According to DFT-PBE, Ta₂ScLuO₈ in P2 ((001)-plane biaxial strain: -1.5%) has a volume of 12.0 Å³/atom.

At the DFT-HSE06 level, InScO₃ in P6₃/mmc shows a computed band gap of 3.94 eV.

At the DFT-HSE06 level, vanadium(IV) oxide(B) ((100) biaxial strain, ε_∥ = +2%, ε_⊥ = 0) shows a net moment of 0.33 μB/atom.

At the PET-MAD-S 1.6 (machine-learned potential) level, Cu₅Ir₅YNa in Cmm2 shows an energy of formation of -0.05 eV/atom.

According to DFT-PBEsol, Sn₂CuAg₅ in Pm (-1% [100] uniaxial strain) has a volume of 17.4 Å³/atom.

At the rev-vdW-DF2 level, GeBiSb₃Te₇ in P3m1 (-2.4% [1-100] uniaxial strain) shows a mean transverse strain of 0.791 %.

According to DFT (LDA), Cd2Zn3S3Se2 in R3m (-3% uniaxial strain along [0001]) has a volume of 22.0 Å³/atom.

At the PET-OMat-S+D3(BJ) (machine-learned potential) level, Zr2S3Se in P3m1 shows a volume of 22.5 Å³/atom.